DFT results

Ba2CaBiO6 [R-3, No. 148] / r2SCAN meta-GGA / average QTAIM charge of Ba: 1.60 e / average QTAIM charge of Ca: 1.57 e / average QTAIM charge of Bi: 2.60 e / average QTAIM charge of O: -1.23 e
CaLa5Ir4 [C2/m, No. 12] / r2SCAN meta-GGA / average QTAIM charge of Ca: 1.32 e / average QTAIM charge of La: 1.28 e / average QTAIM charge of Ir: -1.94 e
HfCoRhZn [F-43m, No. 216] / r2SCAN meta-GGA / average QTAIM charge of Hf: 1.61 e / average QTAIM charge of Co: -0.49 e / average QTAIM charge of Rh: -1.24 e / average QTAIM charge of Zn: 0.12 e
La3Rh2Ga3 [C2/m, No. 12] / r2SCAN meta-GGA / average QTAIM charge of La: 1.33 e / average QTAIM charge of Rh: -1.13 e / average QTAIM charge of Ga: -0.58 e
Tl2PtS2 [Pbam, No. 55] / r2SCAN meta-GGA / average QTAIM charge of Tl: 0.58 e / average QTAIM charge of Pt: 0.15 e / average QTAIM charge of S: -0.66 e
C11H12O2S2 [P21] / r2SCAN+rVV10 / average QTAIM charge of C: -0.08 e / average QTAIM charge of H: 0.07 e / average QTAIM charge of O: -1.33 e / average QTAIM charge of S: 1.34 e
Hg2TeI [Ima2, No. 46] / r2SCAN+rVV10 / average QTAIM charge of Hg: 0.18 e / average QTAIM charge of Te: 0.12 e / average QTAIM charge of I: -0.48 e
AlCrV2O6 [R3, No. 146] / r2SCAN+U / average QTAIM charge of Al: 2.59 e / average QTAIM charge of Cr: 1.86 e / average QTAIM charge of V: 1.96 e / average QTAIM charge of O: -1.39 e
Hf2CuBi [P2_1/m, No. 11] / r2SCAN meta-GGA / average QTAIM charge of Hf: 1.30 e / average QTAIM charge of Cu: -1.39 e / average QTAIM charge of Bi: -1.21 e
W2Mo9 [C2/m, No. 12] / r2SCAN meta-GGA / average QTAIM charge of W: -0.12 e / average QTAIM charge of Mo: 0.03 e
Pt2IrS6 [C2/m] / r2SCAN+rVV10 / average QTAIM charge of Pt: 0.52 e / average QTAIM charge of Ir: 0.65 e / average QTAIM charge of S: -0.28 e
Cs4Au2BiAs [Amm2] / r2SCAN+rVV10 / average QTAIM charge of Cs: 0.71 e / average QTAIM charge of Au: -0.63 e / average QTAIM charge of Bi: -0.72 e / average QTAIM charge of As: -0.85 e
MnSbS2Br [C2/m, No. 12] / r2SCAN+rVV10 / average QTAIM charge of Mn: 1.30 e / average QTAIM charge of Sb: 1.30 e / average QTAIM charge of S: -0.97 e / average QTAIM charge of Br: -0.66 e
PrRh4B4 [P4_2/nmc, No. 137] / r2SCAN meta-GGA / average QTAIM charge of Pr: 1.70 e / average QTAIM charge of Rh: -0.29 e / average QTAIM charge of B: -0.13 e
Rb2HgTeSe [P2_1/m, No. 11] / r2SCAN+rVV10 / average QTAIM charge of Rb: 0.79 e / average QTAIM charge of Hg: 0.10 e / average QTAIM charge of Te: -0.71 e / average QTAIM charge of Se: -0.98 e
Na2GeBr4 [Pbam, No. 55] / r2SCAN+rVV10 / average QTAIM charge of Na: 0.88 e / average QTAIM charge of Ge: 1.02 e / average QTAIM charge of Br: -0.70 e